Simulation summary

Sn3Si5 (P1), Al substituting for Si (site 4 of 5), 1 in 20
functional: PET-OMAD-S (machine-learned potential)
substitutional energy: -0.3 eV

monteponite (cadmium monoxide), Cr_Cd defect, doped with 6.25% chromium
functional: AM05
remark: doubtful: the moment doesn't fit the electron count, so bands are partly filled on this k-mesh
net spin magnetic moment per cell: 3.037 μ_B
largest local spin magnetic moment μ_spin: 2.832 μ_B

Sc2BC2, (110) thin film, thickness ~9 Å, Li replacing the outermost Sc atoms
functional: DFT (PBEsol)
WF: 4.8 eV

NbHfC2, (11-20) thin film, thickness ≈ 8 Å, indexed as {110} in the underlying cubic cell, Ta substituted for the outermost Nb
functional: DFT (PBE)
electronic density of states near the Fermi level (within about 0.2 eV): 0.298 states/eV per atom